Simulation summary

We ran PBEsol on rescaled r2SCAN geometries on the Cl-O pair (Cl on Cu's site and interstitial O) in Cu in Fm-3m (108-site supercell) (remark: not checked against measurements; only an order of magnitude, with no vibrational entropy) and found that its base-10 logarithm of the mass-action constant for pair formation at 100 °C (dilute solution, concentrations per host atom) is 7.2 and its base-10 logarithm of the mass-action constant for pair formation at 400 °C (dilute solution, concentrations per host atom) is 4.4.
We ran RPBE on rescaled r2SCAN geometries on the Ti_Mo-O_i pair in Mo in Im-3m (supercell with 108 lattice sites) (remark: not checked against measurements; only an order of magnitude, with no vibrational entropy) and found that its base-10 logarithm of the mass-action constant for pair formation at 100 °C (dilute solution, concentrations per host atom) is 10.6 and its base-10 logarithm of the mass-action constant for pair formation at 400 °C (dilute solution, concentrations per host atom) is 6.1.
When the Ti_Al-B_i pair in Al in Fm-3m (supercell with 108 lattice sites) is calculated with r²SCAN (remark: not checked against measurements; the interaction reaches far, so further shells and periodic images may matter; only an order of magnitude, with no vibrational entropy), the base-10 logarithm of the mass-action constant for pair formation at 100 °C (dilute solution, concentrations per host atom) is 5.0 and the base-10 logarithm of the mass-action constant for pair formation at 400 °C (dilute solution, concentrations per host atom) is 3.2.
We ran RPBE on rescaled r2SCAN geometries on the Cu_Ir-C_i pair in Ir in Fm-3m (supercell with 108 lattice sites) (remark: not checked against measurements; only an order of magnitude, with no vibrational entropy) and found that its base-10 logarithm of the mass-action constant for pair formation at 100 °C (dilute solution, concentrations per host atom) is 5.4 and its base-10 logarithm of the mass-action constant for pair formation at 400 °C (dilute solution, concentrations per host atom) is 3.4.
We ran RPBE on rescaled r2SCAN geometries on a pair of O atoms occupying interstitial sites in Ru in P6_3/mmc (supercell with 96 lattice sites) (remark: not checked against measurements; the interaction reaches far, so further shells and periodic images may matter; only an order of magnitude, with no vibrational entropy) and found that its base-10 logarithm of the mass-action constant for pair formation at 100 °C (dilute solution, concentrations per host atom) is 5.6 and its base-10 logarithm of the mass-action constant for pair formation at 400 °C (dilute solution, concentrations per host atom) is 3.1.
When the Ti-C pair (Ti on Al's site and interstitial C) in CuAl2 in I4/mcm (θ phase structure, 96-site supercell) is calculated with r²SCAN (remark: not checked against measurements; the interaction reaches far, so further shells and periodic images may matter; may not be converged with the k-mesh; only an order of magnitude, with no vibrational entropy), the base-10 logarithm of the mass-action constant for pair formation at 100 °C (dilute solution, concentrations per host atom) is 2.9 and the base-10 logarithm of the mass-action constant for pair formation at 400 °C (dilute solution, concentrations per host atom) is 2.2.